Simulation summary

Formula & System & Functional & Remark & Shortest bond from adsorbate F to surface Co [Å] \\
\hline
atomic F adsorbed on Co(0001), with a full layer of H in fcc hollows & coverage 1.19 per nm² & vdW-DF2 & at best metastable, as a reacted form is lower in r2SCAN+rVV10 & 2.14 \\